DFT results

formula, space group, functional, result
perovskite SmScO₃, -, r²SCAN, "rms displacement at 298 K (O, a) 0.077 Å; rms displacement at 298 K (O, b) 0.085 Å; rms displacement at 298 K (O, c) 0.079 Å"
Ti₃InO, "Cmcm, #63", r²SCAN, "rms displacement at 298 K (Ti, a) 0.068 Å; rms displacement at 298 K (Ti, b) 0.071 Å; rms displacement at 298 K (Ti, c) 0.071 Å; rms displacement at 298 K (In, a) 0.077 Å; rms displacement at 298 K (In, b) 0.069 Å; rms displacement at 298 K (In, c) 0.072 Å"
Pu₂(CN₂)₃, "C2/m, #12", r²SCAN, "rms displacement at 298 K (Pu, a) 0.080 Å; rms displacement at 298 K (Pu, b) 0.079 Å; rms displacement at 298 K (Pu, c) 0.074 Å; rms displacement at 298 K (C, a) 0.095 Å; rms displacement at 298 K (C, b) 0.104 Å; rms displacement at 298 K (C, c) 0.076 Å"
RbFe(SO₄)₂, "P-3, #147", r2SCAN+U, "rms displacement at 298 K (Rb, c) 0.165 Å; rms displacement at 298 K (Rb, perpendicular to c) 0.134 Å; rms displacement at 298 K (Fe, c) 0.103 Å; rms displacement at 298 K (Fe, perpendicular to c) 0.081 Å; rms displacement at 298 K (S, c) 0.098 Å; rms displacement at 298 K (S, perpendicular to c) 0.081 Å"
scheelite-type HfSiO₄, "I4₁/a, #88", r²SCAN, "rms displacement at 298 K (Hf, c) 0.049 Å; rms displacement at 298 K (Hf, perpendicular to c) 0.050 Å; rms displacement at 298 K (Si, c) 0.057 Å; rms displacement at 298 K (Si, perpendicular to c) 0.049 Å; rms displacement at 298 K (O, c) 0.065 Å; rms displacement at 298 K (O, perpendicular to c) 0.063 Å"
SrSnB₂S₆, "R-3, #148", r²SCAN, "rms displacement at 298 K (Sr, c) 0.115 Å; rms displacement at 298 K (Sr, perpendicular to c) 0.138 Å; rms displacement at 298 K (Sn, c) 0.121 Å; rms displacement at 298 K (Sn, perpendicular to c) 0.097 Å; rms displacement at 298 K (B, c) 0.129 Å; rms displacement at 298 K (B, perpendicular to c) 0.101 Å"
Y₂FeAlO₆, "P2₁/c, #14", r2SCAN+U, "rms displacement at 298 K (Y, a) 0.066 Å; rms displacement at 298 K (Y, b) 0.061 Å; rms displacement at 298 K (Y, c) 0.066 Å; rms displacement at 298 K (Fe, a) 0.060 Å; rms displacement at 298 K (Fe, b) 0.061 Å; rms displacement at 298 K (Fe, c) 0.058 Å"
Ga₄SiO₈, "C2/m, #12", r²SCAN, "rms displacement at 298 K (O, a) 0.074 Å; rms displacement at 298 K (O, b) 0.065 Å; rms displacement at 298 K (O, c) 0.075 Å"
Cs₂LiScCl₆, "R-3m, #166", r2SCAN+rVV10, "rms displacement at 298 K (Cl, c) 0.141 Å; rms displacement at 298 K (Cl, perpendicular to c) 0.141 Å"
AlMoO(PO₄)₂, "P4/ncc, #130", r2SCAN+U, "rms displacement at 298 K (O, c) 0.135 Å; rms displacement at 298 K (O, perpendicular to c) 0.114 Å"
CaBi₂O₆, "P-31m, #162", r²SCAN, "rms displacement at 298 K (Ca, c) 0.083 Å; rms displacement at 298 K (Ca, perpendicular to c) 0.091 Å; rms displacement at 298 K (Bi, c) 0.089 Å; rms displacement at 298 K (Bi, perpendicular to c) 0.066 Å; rms displacement at 298 K (O, c) 0.099 Å; rms displacement at 298 K (O, perpendicular to c) 0.092 Å"
Sc₂CrIr₅B₂, "P4/mbm, #127", r²SCAN, "rms displacement at 298 K (Sc, c) 0.059 Å; rms displacement at 298 K (Sc, perpendicular to c) 0.072 Å; rms displacement at 298 K (Cr, c) 0.064 Å; rms displacement at 298 K (Cr, perpendicular to c) 0.058 Å; rms displacement at 298 K (Ir, c) 0.061 Å; rms displacement at 298 K (Ir, perpendicular to c) 0.054 Å"
BaCdO₂, "Pnma, #62", r²SCAN, "rms displacement at 298 K (O, a) 0.096 Å; rms displacement at 298 K (O, b) 0.098 Å; rms displacement at 298 K (O, c) 0.095 Å"
Na₂HfCl₆, "R-3, #148", r2SCAN+rVV10, "rms displacement at 298 K (Na, c) 0.266 Å; rms displacement at 298 K (Na, perpendicular to c) 0.148 Å; rms displacement at 298 K (Hf, c) 0.144 Å; rms displacement at 298 K (Hf, perpendicular to c) 0.125 Å; rms displacement at 298 K (Cl, c) 0.166 Å; rms displacement at 298 K (Cl, perpendicular to c) 0.160 Å"
Ti₂Pd₂InSb, "I-42d, #122", r²SCAN, "rms displacement at 298 K (Sb, c) 0.076 Å; rms displacement at 298 K (Sb, perpendicular to c) 0.075 Å"
HfTi2Ni3PdAs4, Pm, r²SCAN, "rms displacement at 298 K (Ni, a) 0.084 Å; rms displacement at 298 K (Ni, b) 0.075 Å; rms displacement at 298 K (Ni, c) 0.075 Å; rms displacement at 298 K (Pd, a) 0.074 Å; rms displacement at 298 K (Pd, b) 0.087 Å; rms displacement at 298 K (Pd, c) 0.074 Å"
NiSiTe, "Pca2₁, #29", r²SCAN, "rms displacement at 298 K (Ni, a) 0.068 Å; rms displacement at 298 K (Ni, b) 0.070 Å; rms displacement at 298 K (Ni, c) 0.067 Å; rms displacement at 298 K (Si, a) 0.079 Å; rms displacement at 298 K (Si, b) 0.078 Å; rms displacement at 298 K (Si, c) 0.082 Å"
CaSiP2, P41212, r²SCAN, "rms displacement at 298 K (Ca, c) 0.101 Å; rms displacement at 298 K (Ca, perpendicular to c) 0.112 Å; rms displacement at 298 K (Si, c) 0.083 Å; rms displacement at 298 K (Si, perpendicular to c) 0.083 Å; rms displacement at 298 K (P, c) 0.088 Å; rms displacement at 298 K (P, perpendicular to c) 0.095 Å"
Ni₃AuSi₆, "R-3m, #166", r²SCAN, "rms displacement at 298 K (Ni, c) 0.063 Å; rms displacement at 298 K (Ni, perpendicular to c) 0.070 Å; rms displacement at 298 K (Au, c) 0.060 Å; rms displacement at 298 K (Au, perpendicular to c) 0.133 Å; rms displacement at 298 K (Si, c) 0.075 Å; rms displacement at 298 K (Si, perpendicular to c) 0.071 Å"
InGaN₂, "Pmc2₁, #26", r²SCAN, "rms displacement at 298 K (In, a) 0.065 Å; rms displacement at 298 K (In, b) 0.066 Å; rms displacement at 298 K (In, c) 0.069 Å; rms displacement at 298 K (Ga, a) 0.065 Å; rms displacement at 298 K (Ga, b) 0.062 Å; rms displacement at 298 K (Ga, c) 0.063 Å"
NiPd2Te2, Ibam, r²SCAN, "rms displacement at 298 K (Te, a) 0.089 Å; rms displacement at 298 K (Te, b) 0.096 Å; rms displacement at 298 K (Te, c) 0.090 Å"
Zn₂CrN₃, "Cmc2₁, #36", r²SCAN, "rms displacement at 298 K (Zn, a) 0.079 Å; rms displacement at 298 K (Zn, b) 0.079 Å; rms displacement at 298 K (Zn, c) 0.081 Å; rms displacement at 298 K (Cr, a) 0.059 Å; rms displacement at 298 K (Cr, b) 0.061 Å; rms displacement at 298 K (Cr, c) 0.062 Å"
LiCrSnS₄, "Imma, #74", r²SCAN, "rms displacement at 298 K (Sn, a) 0.096 Å; rms displacement at 298 K (Sn, b) 0.082 Å; rms displacement at 298 K (Sn, c) 0.085 Å; rms displacement at 298 K (S, a) 0.087 Å; rms displacement at 298 K (S, b) 0.089 Å; rms displacement at 298 K (S, c) 0.087 Å"
BiZnInS4, Imma, r²SCAN, "rms displacement at 298 K (In, a) 0.126 Å; rms displacement at 298 K (In, b) 0.101 Å; rms displacement at 298 K (In, c) 0.111 Å; rms displacement at 298 K (S, a) 0.104 Å; rms displacement at 298 K (S, b) 0.098 Å; rms displacement at 298 K (S, c) 0.100 Å"